Li2MnSn3O8 in R-3m / r2SCAN+U shifted to the HSE06 gap / refractive index n (λ → ∞) 1.83 / ion-clamped dielectric constant 3.37 / index of refraction at 589 nm 1.87 / optical anisotropy Δn in the long-wavelength limit 0.024 / Δn at 589 nm 0.023 / direct absorption onset at α = 1 μm⁻¹ 4.61 eV